Simulation summary

With r2SCAN, with a core hole, we obtain for CsCl-type MgRh (element: Rh) a mean Rh 3d5/2 binding energy with a core hole of 305.97 eV and a range of the Rh 3d5/2 binding energies over the sites of 0.00 eV.
Calculations on KRh2P2 (I4/mmm) (element: Rh) with r2SCAN, with a core hole yield a mean Rh 3d5/2 binding energy with a core hole of 308.30 eV and a range of the Rh 3d5/2 binding energies over the sites of 0.00 eV.